compound, space group, method, "electrons per atom (filled shells, Rb 4p)", "band centre from the valence band top (filled shells, Rb 4p) [eV]", "electrons per atom (filled shells, Al 3p)", "band centre from the valence band top (filled shells, Al 3p) [eV]", "electrons per atom (filled shells, P 3p)", "band centre from the valence band top (filled shells, P 3p) [eV]"
Rb2NaAl2(PO4)3, P21/c, DFT-r2SCAN, 6.0, -8.59, 0.7, -5.22, 1.1, -5.20